Relaxed structures from a DFT study of the reaction SiH2Cl2* → SiH2Cl* + Cl* on Si-terminated MnP-type RhSi(011) (axes b < a < c) precovered with 4.4 PF3 per nm²

They can include metastable forms and reference structures, such as a clean host or a free molecule. Learned potentials proposed many of the starting structures, and made any amorphous part.

A slab (F21P7Rh48Si48), relaxed in rev-vdW-DF2 with the first 48 atoms held:
124
Lattice="13.2151 0 0 -5.5688 11.9845 0 0 0 25" pbc="T T F"
Si 12.645 1.027 6
Si 5.431 1.414 6
Si 7.949 4.023 6
Si 0.735 4.41 6
Si 3.253 7.019 6
Si 9.255 7.406 6
Si -1.443 10.016 6
Si 4.559 10.403 6
Rh 10.353 0.718 6.726
Rh 1.421 2.201 6.726
Rh 5.657 3.714 6.726
Rh 9.94 5.197 6.726
Rh 0.961 6.71 6.726
Rh 5.244 8.194 6.726
Rh -3.735 9.707 6.726
Rh 0.548 11.19 6.726
Rh 3.475 0.243 6.992
Rh 7.711 1.756 6.992
Rh -1.221 3.239 6.992
Rh 3.015 4.752 6.992
Rh 7.298 6.235 6.992
Rh -1.681 7.748 6.992
Rh 2.602 9.231 6.992
Rh 6.838 10.744 6.992
Si 3.701 2.543 7.718
Si 9.702 2.93 7.718
Si -0.995 5.539 7.718
Si 5.006 5.926 7.718
Si 7.524 8.535 7.718
Si 0.31 8.922 7.718
Si 2.828 11.531 7.718
Si -4.386 11.918 7.718
Si 0.161 2.173 8.795
Si 6.162 2.559 8.795
Si 8.68 5.169 8.795
Si 1.466 5.556 8.795
Si 3.984 8.165 8.795
Si -3.23 8.552 8.795
Si -0.712 11.161 8.795
Si 5.289 11.548 8.795
Rh 6.848 0.35 9.521
Rh 11.084 1.863 9.521
Rh 2.152 3.346 9.521
Rh 6.388 4.859 9.521
Rh -2.544 6.343 9.521
Rh 1.692 7.856 9.521
Rh 5.975 9.339 9.521
Rh -3.004 10.852 9.521
Rh 4.218 1.404 9.731
Rh 8.445 2.919 9.738
Rh -0.484 4.401 9.732
Rh 3.755 5.901 9.726
Rh 8.038 7.394 9.735
Rh -0.938 8.908 9.735
Rh 3.339 10.391 9.723
Rh 7.585 11.903 9.724
Si 9.118 0.708 10.464
Si 1.897 1.1 10.51
Si 4.467 3.676 10.53
Si 10.408 4.099 10.524
Si -0.24 6.674 10.505
Si 5.712 7.083 10.519
Si 8.3 9.666 10.5
Si 1.019 10.098 10.516
Si 5.608 0.466 11.645
Si 11.737 0.778 11.598
Si 0.893 3.453 11.609
Si 7.003 3.785 11.649
Si 9.418 6.442 11.63
Si 2.353 6.768 11.614
Si 4.73 9.434 11.605
Si -2.366 9.758 11.625
Rh 3.304 0.188 12.22
Rh -1.391 3.172 12.225
Rh 3.034 4.581 12.235
Rh 7.127 6.175 12.237
Rh -1.663 7.55 12.231
Rh 2.434 9.163 12.222
Rh 6.879 10.555 12.182
Rh 7.701 1.591 12.276
Rh 4.148 11.603 12.467
Rh 0.651 1.145 12.838
Rh 5.017 2.616 12.846
Rh 9.194 4.146 12.824
Rh 0.345 5.575 12.813
Rh 8.867 8.586 12.833
Rh -0.195 10.145 12.791
Rh 4.509 7.198 12.853
Si 0.568 7.921 12.947
Si 9.964 1.902 12.981
Si 2.681 2.351 12.981
Si -1.987 5.338 13.014
Si 6.547 8.364 12.955
Si -4.128 10.933 12.985
Si 1.875 11.333 13.018
Si 5.232 4.975 13.053
P -0.137 1.026 14.924
P 0.745 5.043 14.93
P 5.087 2.193 15.033
P 8.741 4.07 15.004
P 4.095 7.75 14.983
P 8.943 8.18 15.02
P -0.629 10.058 14.979
F 6.52 11.846 15.332
F 1.403 3.682 15.428
F 5.067 8.895 15.513
F -0.959 2.203 15.593
F 7.331 4.409 15.639
F 2.768 8.392 15.559
F -2.028 10.395 15.637
F 4.076 1.165 15.691
F 7.912 7.177 15.688
F 6.386 1.721 15.792
F 9.004 2.72 15.795
F 1.687 5.995 15.765
F -2.98 7.693 15.782
F -0.362 8.698 15.757
F 9.625 4.986 15.941
F -0.474 5.053 15.939
F 8.6 9.421 15.939
F 0.273 10.961 15.913
F 4.722 3.421 15.962
F 0.921 0.826 16.077
F 4.374 6.714 16.142
